First-principles data

GaAlO3 (R32), holes by HSE06 + spin-orbit coupling => (S²σ/τ)_max at T = 300 K 24 ×10¹⁰ W/(m K² s), (S²σ/τ)_max at T = 600 K 50 ×10¹⁰ W/(m K² s), (S²σ/τ)_max at T = 900 K 59 ×10¹⁰ W/(m K² s)
Ca4Te3S (P2/c) by r2SCAN and r2SCAN+rVV10 => εs 12